Simulation summary

1. substitutional H on an O site in amorphous indium tungsten oxide (In/W = 5/1): HSE06 (relaxed in HSE06) (remark: a learned potential made the glass; not checked against measurements; leaves out levels buried in the valence band; some of its traps are shallow in r2SCAN, and may ionise in a larger cell) standard deviation across sites of the occupied Kohn–Sham defect state energy, in the -1 charge state 0.33 eV